Computed values

ordered Ba₀.₂₅Sr₀.₅Ca₀.₂₅O [Cmmm], biaxial ε_∥ = -0.8%, (001) plane by B3LYP → calculated VBM–CBM gap 4.61 eV
W₅TiAl₂ intermetallic [P4̄m2] by r²SCAN → V/N 15.4 Å³ per atom
LaZn₂Al₂ intermetallic [P4/mmm] by GGA-PBEsol → calculated VBM–CBM gap 0.00 eV
ordered Ga₀.₅Al₀.₅BSb₂ [Cm] by GGA-PBEsol → lowest zone-centre optic mode frequency (negative when imaginary) 44.83 cm-1
MgCdO2 [I-42d] by r²SCAN → lowest zone-centre optic mode frequency (negative when imaginary) 101.9 cm-1, isotropic average of the lattice thermal conductivity tensor at 300 K 13.62 W/m·K, κ_L (⊥ c, 300 K) 13.88 W/m·K, κ_ph ∥ c at 300 K 13.12 W/m·K, κ_l,avg (300 K, no isotope scattering) 14.24 W/m·K
TiTaMoAl [F-43m] by LDA → bulk modulus 192 GPa
Ag₃FO₄S [P4̄3m], uniaxial strain ∥ [110]: -3% by SevenNet-l3i5 (machine-learned potential) (remark: without LO-TO splitting) → highest optical phonon frequency at Γ 963 cm-1
palladium tin silicide (Pd₅SnSi) [P4/mmm] by HISS → calculated VBM–CBM gap 0.00 eV